{"compound": "Co3PtSi4", "space_group": "R3", "method": "LDA", "E_f [eV/atom]": -0.64}
{"compound": "monoclinic Ga5In2P2Sb5", "space_group": "Cm", "method": "PBEsol", "E_f [eV/atom]": -0.12}
{"compound": "ZrHfO4", "space_group": "P4/mmm", "method": "r2SCAN", "E_f [eV/atom]": -3.71}
{"compound": "trigonal AlAsSb2Te5", "space_group": "P3m1", "method": "rev-vdW-DF2", "E_f [eV/atom]": -0.09}